tetragonal Ag2MgGaTe4 (I-4, tetragonal) | r2SCAN+rVV10 | CIELAB lightness L* 55 | a* -8 | CIELAB b* (+ yellow, − blue) 1 | chroma C* 8
Mg3Ag3AuZn2 (P-62m) | DFT-r2SCAN | CIELAB lightness L* 88 | a* 2 | CIELAB b* (+ yellow, − blue) 1 | chroma C* 2
orthorhombic La2Ni (Cmcm, orthorhombic) | DFT-r2SCAN | CIELAB lightness L* 82 | a* -1 | CIELAB b* (+ yellow, − blue) 4 | chroma C* 4
monoclinic La2Au2Zn3 (C2/m, monoclinic) | DFT-r2SCAN | CIELAB lightness L* 82 | a* 1 | CIELAB b* (+ yellow, − blue) 9 | chroma C* 9
rhombohedral Pt2CuGa3 (R-3c, rhombohedral) | DFT-r2SCAN | CIELAB lightness L* 82 | a* 0.00 | CIELAB b* (+ yellow, − blue) 11 | chroma C* 11
tetragonal ordered Hf0.5Zr1.5Ag (P4mm, tetragonal) | DFT-r2SCAN | CIELAB lightness L* 79 | a* 2 | CIELAB b* (+ yellow, − blue) -4 | chroma C* 4
Hf2NiPd3 (P4mm) | DFT-r2SCAN | CIELAB lightness L* 68 | a* 2 | CIELAB b* (+ yellow, − blue) 0.00 | chroma C* 2
tetragonal Dy2AlGe2 (P4/mbm, tetragonal) | DFT-r2SCAN | CIELAB lightness L* 79 | a* 1 | CIELAB b* (+ yellow, − blue) -1 | chroma C* 1
Heusler AgAuZn2 | DFT-r2SCAN | CIELAB lightness L* 84 | a* 24 | CIELAB b* (+ yellow, − blue) 8 | chroma C* 25
tetragonal WPd4Pt4 (I4/mmm, tetragonal) | DFT-r2SCAN | CIELAB lightness L* 87 | a* 0.00 | CIELAB b* (+ yellow, − blue) -1 | chroma C* 1
monoclinic YRhSi (P2_1/c, monoclinic) | DFT-r2SCAN | CIELAB lightness L* 74 | a* 1 | CIELAB b* (+ yellow, − blue) -1 | chroma C* 2
rhombohedral LaCo2Zn (R-3m, rhombohedral) | DFT-r2SCAN | CIELAB lightness L* 80 | a* 1 | CIELAB b* (+ yellow, − blue) 4 | chroma C* 4